e + InCl(OH)2 → OH + InCl(OH)+ + 2e (dissociative ionization, gas phase); B2GP-PLYP-D3(BJ)//ωB97X-D3(BJ) (remark: not checked against measurements); thermochemical threshold Eth(0 K): 11.40 eV
gaseous RuO2, name: ruthenium dioxide; binary-encounter-Bethe (BEB) theory on Hartree-Fock orbitals with an ωB97M-V threshold (remark: not checked against measurements; its ionization threshold is unsure; Hartree-Fock's electronic state may differ from DFT's); electron-impact total ionization cross section (TICS) at 100 eV: 7.18 Å²; electron-impact total ionization cross section (TICS) at 200 eV: 6.22 Å²; electron-impact total ionization cross section (TICS) at 500 eV: 3.94 Å²; electron-impact total ionization cross section (TICS) at 1000 eV: 2.46 Å²
added Y atom in a-SiN:H (H content 20 at.%), total charge +2, EF halfway between the band edges, sample mean over cells with the metal at each cell's lowest-energy site; r2SCAN (remark: not checked against measurements; the glass is a bond-switching model; charge or spin leaves the guest in some cells); dissolution energy relative to bulk Y: -0.16 eV; solution energy relative to an isolated Y atom: -4.27 eV
InGaZnO4 in P2/m, Ga on Zn's site next to Zn on Ga's site, with its cations ordered, in its lowest form at each charge; HSE06 (remark: the supercell may bias an open shell's anisotropy; not checked against measurements); lowest principal value of the defect elastic dipole, q = +1, Fermi energy at the valence-band maximum (expansion positive): 0.5 eV; middle of the three eigenvalues of the elastic dipole P, charge state q = +1, Fermi level pinned at the VBM, P > 0 for expansion: 1.6 eV; largest principal value of the elastic dipole tensor in charge state +1 with the Fermi level at the VBM (positive for lattice expansion): 8.2 eV
C2H4(ads) → CH2CH(ads) + H(ads) on Si-terminated tetragonal WSi2(112); rev-vdW-DF2 (remark: not checked against measurements); reaction energy at infinite separation of the adsorbed species: 0.11 eV
wurtzite-type AlN with zinc substituted on 16.7% and zirconium on 16.7% of the cation sites, (0001) film, -3% biaxial strain, one Al32Zn8Zr8N48 SQS; PBEsol (remark: not checked against measurements); a-axis length: 3.128 Å; lattice constant c: 5.196 Å
Cu2Al3 in #164, (10-11) surface orientation, [-12-10] transport direction, no grain boundaries, purely diffuse surface scattering; r2SCAN + a Boltzmann size-effect model (remark: not checked against measurements; its bulk resistivity comes from a calculation that missed its lab check); ρ(295 K) of a square wire, w = h = 5 nm: 35.2 μΩ·cm; ρ(295 K) of a square wire, w = h = 10 nm: 20.5 μΩ·cm; ρ(295 K) of a square wire, w = h = 20 nm: 13.1 μΩ·cm
a rearranged form of amorphous SiO2 with OH, after replacing 1.4 OH per nm² by F, 1.45 nm² cell; r2SCAN+rVV10 (remark: one patch of a glass that a learned potential made); average Bader charge, before surface modification, on surface Si atoms that receive 1 added F: 3.35 e; post-modification mean Bader charge of surface Si bound to 1 added F: 3.36 e; dbb(Si–O), mean over intact back bonds, before modification, surface Si bonded to 1 added F: 1.630 Å; average length of the unbroken Si–O back bonds after surface modification, for surface Si atoms with 1 added F attached: 1.622 Å